First-principles data

r2SCAN meta-GGA predicts that Fe4Rh3Ir9 (Pm-3m) has a formation energy from the elements of -0.09 eV/atom. r2SCAN+rVV10 predicts that monoclinic PtWCl₆ (P2/m, #10) has a cell volume per atom of 23.2 Å³/atom. r2SCAN+rVV10 predicts that monoclinic Sr₂As (P2₁/c, #14) has a ρ_calc of 3.82 g/cc and an E_coh of 3.43 eV/atom. r2SCAN+rVV10 gives tetragonal Cu₃Ga₂P₄ (P4̄2m, #111) a cell volume per atom of 17.2 Å³/atom.